Computed values

When Mn₃Co₂RuAs₃ (Amm2) is calculated with r2SCAN, the minimum cobalt–arsenic bond distance d_min is 2.35 Å, the minimum ruthenium–arsenic bond distance d_min is 2.44 Å and the minimum manganese–arsenic bond distance d_min is 2.53 Å.
When PtAgTlH₆ (P312) is calculated with r2SCAN, the electron effective mass in the ab plane is 0.34 mₑ and the m_e*[001] is 0.37 mₑ.